Calculated properties

According to SevenNet-l3i5 (machine-learned potential), W3Cr [#65] has a formation energy of -0.02 eV per atom.
According to HSE06, Ga3AlAs3N [#25] has a formation energy of -0.41 eV per atom.
According to HSE06, Y2InSn [#38] (remark: doubtful: it includes the strain energy of another functional's geometry) has a formation energy of -0.78 eV per atom.
According to r2SCAN, CaZn3Se3Te [#160] has a formation energy of -0.99 eV per atom.